{"formula": "Ga2Pd8Te", "sg": "P4/mmm, tetragonal", "xc": "r²SCAN", "bulk modulus K [GPa]": 157}
{"formula": "IrMoTi3", "sg": "Cmcm, orthorhombic", "xc": "PBEsol", "magnetic moment [μB/atom]": 0.00}
{"formula": "C3HfTi2", "sg": "Immm, orthorhombic", "case": "Cl in an interstitial position", "xc": "r²SCAN", "remark": "with one C atom pushed out of its site, with the framework broken", "binding energy of an extra chlorine atom to the host lattice [eV]": -3.20}
{"formula": "AuInMg", "sg": "F-43m, cubic", "xc": "r²SCAN", "ΔE_f [eV atom⁻¹]": -0.46}
{"formula": "ordered Mg0.6Hg0.4Se", "sg": "I-4m2, tetragonal", "xc": "HSE06", "computed minimum direct band gap [eV]": 1.45, "computed band gap including spin-orbit coupling [eV]": 1.34}
{"formula": "BaCuS3", "sg": "P2_1/c, monoclinic", "xc": "r2SCANh", "computed minimum direct band gap [eV]": 1.50, "computed band gap including spin-orbit coupling [eV]": 1.50, "density ρ [g/cm³]": 4.01, "energy relative to the most stable decomposition products [meV atom⁻¹]": 94}
{"formula": "Ca7Mg(O2)8", "sg": "P1", "case": "(100) surface", "xc": "PBEsol", "surface formation energy [J m⁻²]": 0.49}
{"formula": "Fe13Si2", "sg": "P-1, triclinic", "xc": "r²SCAN", "magnetic moment [μB/atom]": 2.17}